When D022 Al₃Nb is calculated with rev-vdW-DF2, the DOS near E_F (about ±0.2 eV) is 0.163 states/eV per atom and the average Fermi velocity is 2.886 10⁵ m/s.